| Compound | Case | Functional | Mixing enthalpy ΔH<sub>mix</sub> with respect to WMoS<sub>3</sub>Te and WMoSe<sub>3</sub>Te in the same 2D structure [meV atom⁻¹] |
|---|---|---|---|
| WMoSeS2Te | sheet | MACE-MPA-0 (machine-learned potential) | 6.667 |